Computed values

[r²SCAN+rVV10] a free-standing (011) film of 6 cation layers cut from polar orthorhombic (Pca21) Hf0.5Zr0.5O2, polar axis c, Hf and Zr in alternate planes, with 1 × (OH⁻ added on the positive face and H⁺ added on the negative face) per 37 Å² cell (remark: not checked against measurements): mean bond length of O bound to 2 cations (at the polarization's positive face) = 1.98 Å, mean Bader charge of O bound to 2 cations (at the polarization's positive face) = -1.26 e, mean bond length of O bound to 3 cations (at the polarization's positive face) = 2.10 Å, mean Bader charge of O bound to 3 cations (at the polarization's positive face) = -1.30 e, mean bond length of OH bound to 1 cation (at the polarization's positive face) = 1.94 Å, mean Bader charge of OH bound to 1 cation (at the polarization's positive face) = -0.63 e
[r²SCAN+rVV10] a free-standing (001) film of 6 cation layers cut from polar orthorhombic (Pca21) HfO2, polar axis c, at +1.5% biaxial strain, with 1 × (OH⁻ added on the positive face and H⁺ added on the negative face) per 27 Å² cell (remark: not checked against measurements): mean bond length of O bound to 2 cations (at the polarization's negative face) = 2.01 Å, mean Bader charge of O bound to 2 cations (at the polarization's negative face) = -1.24 e, mean bond length of O bound to 3 cations (at the polarization's negative face) = 2.17 Å, mean Bader charge of O bound to 3 cations (at the polarization's negative face) = -1.35 e, mean bond length of O bound to 4 cations (at the polarization's negative face) = 2.17 Å, mean Bader charge of O bound to 4 cations (at the polarization's negative face) = -1.33 e
[r²SCAN+rVV10] a free-standing (111) film of 8 cation layers cut from polar orthorhombic (Pca21) ZrO2, polar axis c, in-plane lattice relaxed, with areas as cut, bare (remark: not checked against measurements): mean bond length of O bound to 2 cations (at the polarization's negative face) = 2.00 Å, mean Bader charge of O bound to 2 cations (at the polarization's negative face) = -1.25 e, mean bond length of O bound to 3 cations (at the polarization's negative face) = 2.15 Å, mean Bader charge of O bound to 3 cations (at the polarization's negative face) = -1.34 e, mean bond length of O bound to 4 cations (at the polarization's negative face) = 2.20 Å, mean Bader charge of O bound to 4 cations (at the polarization's negative face) = -1.34 e